We ran HSE06 on Hf2NbSiC4 [P3m1] (using the NbTi2SiC4 cell parameters) and found that its density of states within about 0.2 eV of the Fermi energy is 0.319 states/eV per atom.
We ran r2SCAN on Ru3IrGeSi3 [R3] and found that its density of states within about 0.2 eV of the Fermi energy is 0.587 states/eV per atom.
We ran OFR2 on BiInS2 [P2/c] and found that its density of states within about 0.2 eV of the Fermi energy is 0.134 states/eV per atom.
When Zr2S3Te [P3m1] (-1% biaxial strain in the (0001) plane) is calculated with LDA, the density of states within about 0.2 eV of the Fermi energy is 0.250 states/eV per atom.
We ran LDA on Al2NP [P-4m2] ([100] axis strained uniaxially by -1.6%) (remark: doubtful: the average over energy may be far from the value at the Fermi level itself, and can even change the other way) and found that its density of states within about 0.2 eV of the Fermi energy is 0.131 states/eV per atom.
We ran r2SCAN+rVV10 on Rh4Fe3Ge [P4/mmm] (under 8 GPa pressure) and found that its density of states within about 0.2 eV of the Fermi energy is 0.627 states/eV per atom, its spin polarization near the Fermi level is -63.73 % and its largest on-site spin moment is 3.359 Bohr magnetons.
We ran HSE06 on Ni2Pd2V [C2/m] and found that its density of states within about 0.2 eV of the Fermi energy is 0.583 states/eV per atom, its GH is 49.58 GPa, its aggregate Young's modulus Y (VRH) is 137.2 GPa, its isotropic Poisson ratio (VRH) is 0.384, its vL (polycrystal) is 5.127 km/s and its shear sound speed (polycrystalline) is 2.228 km/s.
We ran HSE06 on PtRuO4 [Cmmm] (+2.4% equibiaxial strain in (001)) (remark: doubtful: the run may have ended in a false, metastable or unconverged electronic or spin state) and found that its density of states within about 0.2 eV of the Fermi energy is 0.216 states/eV per atom.